formula	space group	case	functional	result
monoclinic Au$_{7}$Ag$_{2}$In$_{2}$	#12	neutral silver on the gold site (10-fold site), 33-atom cell	HSE06 hybrid DFT	electronic DOS in a window of about ±0.4 eV centered on the Fermi energy 0.268 states/eV per atom
tetragonal IrRh$_{2}$Zn	#119	-	DFT (PBEsol)	electronic DOS in a window of about ±0.4 eV centered on the Fermi energy 0.790 states/eV per atom
La8Bi3Te4Se	R-3m	I substituting for Te (site 2 of 2), 1 in 8	HSE06 hybrid DFT	electronic DOS in a window of about ±0.4 eV centered on the Fermi energy 0.438 states/eV per atom
tetragonal TaW$_{6}$Al	#123	neutral tungsten vacancy (site 1 of 3), 32-atom cell	r2SCAN meta-GGA	electronic DOS in a window of about ±0.4 eV centered on the Fermi energy 0.660 states/eV per atom
tetragonal Ni$_{8}$Si	#139	neutral interstitial hydrogen atom, 27-atom cell	MS-B86bl	electronic DOS in a window of about ±0.4 eV centered on the Fermi energy 0.902 states/eV per atom; spin polarization near the Fermi level -48.26 %; total spin moment per cell 10.49 μ_B; maximum atom-resolved spin moment 0.511 μ_B
SnHfNb2S8	P2/m	-	rVV10	electronic DOS in a window of about ±0.4 eV centered on the Fermi energy 0.446 states/eV per atom
monoclinic Y$_{6}$SiTe$_{3}$S$_{2}$	#12	neutral silicon on the tellurium site (site 2 of 2), 36-atom cell	HSE12s	electronic DOS in a window of about ±0.4 eV centered on the Fermi energy 0.318 states/eV per atom
hexagonal Sb$_{2}$Te	#164	-	r²SCAN+rVV10	electronic DOS in a window of about ±0.4 eV centered on the Fermi energy 0.155 states/eV per atom